Calculated properties

1. Al1 In2 Pd9 [Immm]: r²SCAN maximum first-shell bond length around indium 2.897 angstrom
2. Sc2InAlN4 [P2/m], +1.2% uniaxial strain along [100]: r²SCAN maximum first-shell bond length around indium 2.280 angstrom, mean strain normal to the load axis -0.275 %